Computed values

wurtzite GaN (P63mc), O on N's site next to a vacancy of Ga, charge 0, spin 1, about Cs symmetry, nucleus: Ga with 4 N at 1.92 to 1.95 Å, 1.92 Å from the atom with the most spin, mean of 2 alike, the higher in isotropic coupling's size of 2 such / DFT-HSE06 (remark: the ground state is unsure) / quadrupole coupling eQVzz/h of ⁶⁹Ga: 11.2 MHz / field-gradient asymmetry η: 0.24 / net spin on the atom (in its Voronoi cell): -0.005 electrons / net s spin on the atom (in its PAW sphere): -0.006 electrons / net p spin on the atom (in its PAW sphere): -0.011 electrons / net d spin on the atom (in its PAW sphere): 0.009 electrons